DFT results

With DFT (r2SCAN), we obtain for Ge on Ta's site in amorphous Ta36Si14N50 (mean over sites) (remark: a learned potential made the glass) a net Bader charge of Ge of 0.95 e, an atoms-in-molecules (AIM) volume of Ge of 12.2 Å3, a μ(Ge) of 0.0 μ_B and a nearest-neighbour distance from Ge of 1.91 Å. Calculations on a surface Ge atom (bonded to Cl and 3 Ge; 2.0 Å below the surface's top heavy atom; one of 8 alike) of Ge(100)-(2×1), with one Cl on each dimer atom with r²SCAN on r²SCAN+rVV10 geometries yield a ground-state QTAIM charge of Ge of 0.51 e and a Bader charge of Ge with the core hole (hole charge included) of 0.24 e. With DFT (r2SCAN), we obtain for Ge substituting for Mo at the unstable stacking fault for 1/2[11-1] slip on (112) in Mo (Im-3m) a Bader charge of Ge at the site nearest the fault plane of -0.62 e, a d_min(Ge–X) at the site nearest the fault plane, X = any neighboring atom of 2.661 Å, a germanium Bader net charge away from the fault (bulk-like site) of -0.58 e, a distance between Ge and its closest neighboring atom, far from the fault of 2.749 Å and a ΔV_rel at a site remote from the fault plane of -1.5 Å3. With DFT (r2SCAN), we obtain for a Ge-for-Ta substitution (GeTa) in tantalum carbide TaC (Fm-3m) a Ge Bader charge of 1.38 e, a Ge magnetic moment of 0.0 μ_B, a trace of the relaxation volume tensor of 0.5 Å3 and a shortest Ge-C interatomic distance of 2.19 Å. Calculations on Ge substituting for Ru at the unstable stacking fault for 1/3[1-100] slip on (0001) in Ru (P63/mmc) with DFT (r2SCAN) yield a Bader charge of Ge at the site nearest the fault plane of 0.14 e, a d_min(Ge–X) at the site nearest the fault plane, X = any neighboring atom of 2.62 Å, a germanium Bader net charge away from the fault (bulk-like site) of 0.18 e, a distance between Ge and its closest neighboring atom, far from the fault of 2.663 Å and a ΔV_rel at a site remote from the fault plane of 0.8 Å3. Calculations on the C-Ge pair (CSi–GeSi) in β-Si3N4 (P63/m) (charge -2, atom: Ge with 4 N at 1.82 to 1.88 Å, part of the defect) with DFT (r2SCAN) yield a Ge Bader charge q (ground state) of 2.11 e. Calculations on the Ge-vacancy pair (GeZr–VO) in monoclinic ZrO2 (P21/c) (charge -2, on the O site with 3 Zr at 2.05 to 2.16 Å, atom: Ge with 2 O at 1.96 to 1.98 Å, part of the defect) with DFT (r2SCAN) (remark: the vacancy's electrons may be shared out unevenly) yield a Ge Bader charge q (ground state) of 0.65 e. Calculations on the F-vacancy pair (FO–VGe) in tetragonal GeO2 (charge -3, atom: Ge with 5 O at 1.74 to 1.95 Å and 1 F at 1.90 Å, 1.9 Å from the defect) with DFT (r2SCAN) yield a Ge Bader charge q (ground state) of 2.60 e and a defect-induced change in the Bader charge on germanium of 0.02 e. With DFT (r2SCAN), we obtain for a Rh-for-Si substitution (RhSi) in zinc-blende SiGe (F-43m) (an ordered alloy, charge -1, atom: Ge with 3 Si at 2.33 to 2.41 Å and 1 Rh at 2.36 Å, 2.4 Å from the defect) (remark: metastable, as the same atoms form a lower defect) a Ge Bader charge q (ground state) of -0.24 e and a defect-induced change in the Bader charge on germanium of 0.11 e. With DFT (r2SCAN), we obtain for germanium interstitial in hydrogenated silicon nitride glass (SiN:H), 20 at.% hydrogen (defect charge 0, ensemble average over cells) (remark: the glass is a bond-switching model; the guest binds to a flaw of the glass in some cells) a Bader charge of Ge in the initial-state minimum before the hop of 0.84 e, a total magnetic moment in the initial state of migration of 0 μ_B, a distance from Ge to its nearest atom at the start of migration of 1.66 Å and a host strain energy at the start of the migration path of 5.25 eV. With DFT (r2SCAN), we obtain for Ge substituting for Nb at the unstable stacking fault for 1/2[1-11] slip on (110) in Nb (Im-3m) a Bader charge of Ge at the site nearest the fault plane of -1.16 e, a d_min(Ge–X) at the site nearest the fault plane, X = any neighboring atom of 2.771 Å, a germanium Bader net charge away from the fault (bulk-like site) of -1.13 e, a distance between Ge and its closest neighboring atom, far from the fault of 2.857 Å and a ΔV_rel at a site remote from the fault plane of -3.7 Å3. With DFT (r2SCAN), we obtain for an Ge atom dissolved interstitially in amorphous Si3N4 (charge state +1, averaged over the lowest-energy site in each cell) (remark: a learned potential made the glass; the guest binds to a flaw of the glass in some cells; charge or spin leaves the guest in some cells) a net Bader charge of Ge of 0.86 e and a net magnetic moment (spin) of 1 μ_B. With DFT (r2SCAN), we obtain for Ir-site Ge at the (111) ISF in Ir (Fm-3m) a Bader charge of Ge at the site nearest the fault plane of 0.72 e, a d_min(Ge–X) at the site nearest the fault plane, X = any neighboring atom of 2.706 Å, a germanium Bader net charge away from the fault (bulk-like site) of 0.72 e, a distance between Ge and its closest neighboring atom, far from the fault of 2.715 Å and a ΔV_rel at a site remote from the fault plane of 0.2 Å3. With DFT-PBEsol, we obtain for decohesion at a (0001) layer of germanium atoms substituting for cobalt in Co (P63/mmc) (Ge in the uncleaved crystal, Ge areal density 4.78 nm⁻², i.e. 1 per 4 primitive 2D cells, uncharged cell, interlayer spacing 1.98 Å at the cut) a Ge Bader charge of 0.13 e, a shortest Ge-Co interatomic distance of 2.457 Å, a Ge magnetic moment of 0.08 μ_B and an elongation along the sheet normal of 0.07 Å. Calculations on vacancy-mediated Ge diffusion in Al3Sc intermetallic (Pm-3m) (substitutional on the Al site, paired with V_Al) with DFT (r2SCAN) yield a Bader charge on Ge at the saddle point of -1.38 e, a μ(Ge) at the transition state of 0.0 μ_B, a defect relaxation volume in the saddle-point configuration of 1.9 Å3, a minimum Ge-Sc distance at the transition state of 2.83 Å and a minimum Ge-Al distance at the transition state of 2.89 Å. With r²SCAN (VASP), we obtain for In-site Ge at the (111) ISF in indium arsenide InAs (F-43m) (charge state +1) a Bader charge of Ge at the site nearest the fault plane of 0.5 e, a minimum Ge–As separation for the site nearest the fault plane of 2.491 Å, a Ge off-site displacement (site nearest the fault plane) of 0.01 Å, a germanium Bader net charge away from the fault (bulk-like site) of 0.5 e, a shortest nearest-neighbour distance d(Ge–As) at a site remote from the fault of 2.493 Å and an off-center displacement of Ge far from the fault of 0.00 Å. With r²SCAN on r²SCAN+rVV10 geometries, we obtain for a Ge atom (bonded to 4 F, and to O of the surface) of intact adsorbed GeF4 on α-Al2O3 (0001) (hydroxylated, bridging OH: 15.3 nm⁻²) (θ = 0.73 nm⁻²) (remark: less sure, as electrons probably drifted into a level that the hole pulls down) a Bader charge of Ge with the core hole (hole charge included) of 3.01 e and a screening electrons gained by the adsorbate with the core hole (Bader count, which overstates charge transfer) of 0.28. With DFT (r2SCAN), we obtain for a Ge-for-Ni substitution (GeNi) in nickel silicide NiSi (Pnma) a Ge Bader charge of -0.17 e, a Ge magnetic moment of 0.0 μ_B, a trace of the relaxation volume tensor of 9.8 Å3, a shortest Ge-Si interatomic distance of 2.44 Å and a shortest Ge-Ni interatomic distance of 2.58 Å. Calculations on vacancy-mediated Ge diffusion in molybdenum silicide MoSi2 (I4/mmm) (substitutional on the Si site, paired with V_Si) with DFT (r2SCAN) yield a germanium Bader net charge in the minimum-energy state of -0.24 e, a Ge magnetic moment in the lowest-energy configuration of 0.0 μ_B, a defect-induced volume change upon relaxation, lowest-energy state of -0.3 Å3, a shortest Ge-Mo distance in the lowest-energy state of 2.60 Å and a shortest Ge-Si distance in the lowest-energy state of 2.71 Å. Calculations on a Ge atom (in Ge2H5; bonded to 3 H and Ge) of reacted Ge2H6 (split into Ge2H5 (on Cu) and H (on Cu)) on adsorbate-free Cu(111) (θ = 1.14 nm⁻²) with r²SCAN on r²SCAN+rVV10 geometries (remark: other products may be lower) yield a ground-state QTAIM charge of Ge of 0.90 e, a Bader charge of Ge with the core hole (hole charge included) of 0.71 e and a screening electrons gained by the adsorbate with the core hole (Bader count, which overstates charge transfer) of 0.67. With DFT (r2SCAN), we obtain for decohesion at a (110) layer of germanium atoms substituting for silicon in Si (Fd-3m) (Ge coverage 1.19 atoms nm⁻² or 1 per 4 primitive 1×1 cells, no net cell charge, cleavage through a 1.92 Å interlayer gap, Ge on the relaxed free surface after separation) a Ge Bader charge of -0.09 e, a shortest Ge-Si interatomic distance of 2.405 Å and a height h_Ge above the highest host surface atom of 0.17 Å. Calculations on Ge on B's site at the coherent twin boundary on (111) in BAs (F-43m) (a rotation twin, charge +1) with r²SCAN (VASP) yield a Bader charge of Ge at the site nearest the fault plane of 0.4 e, a minimum Ge–As separation for the site nearest the fault plane of 2.319 Å, a Ge off-site displacement (site nearest the fault plane) of 0.01 Å, a germanium Bader net charge away from the fault (bulk-like site) of 0.4 e, a shortest nearest-neighbour distance d(Ge–As) at a site remote from the fault of 2.317 Å and an off-center displacement of Ge far from the fault of 0.01 Å. With DFT (r2SCAN), we obtain for the C-Ge pair (CN–GeAl) in wurtzite AlN (charge 0, atom: Ge with 1 C at 1.85 Å and 3 N at 1.91 to 1.92 Å, part of the defect) a Ge Bader charge q (ground state) of 1.85 e. Calculations on a Ge atom (in GeH2; bonded to 2 H, and to O and Si of the surface) of reacted GeH2 (turned into GeH3O (with OH from the slab, on Si)) on silanol-terminated SiO2 (α-cristobalite, (101) face) with 4.9 single ≡Si–OH sites per nm² (θ = 0.61 nm⁻²) with r²SCAN on r²SCAN+rVV10 geometries (remark: other products may be lower) yield a ground-state QTAIM charge of Ge of 1.09 e, a Bader charge of Ge with the core hole (hole charge included) of 0.92 e and a screening electrons gained by the adsorbate with the core hole (Bader count, which overstates charge transfer) of 0.77.